HSEsol run on Lu17O42Pb2Ta5 (#1) finished: computed band gap = 3.0 eV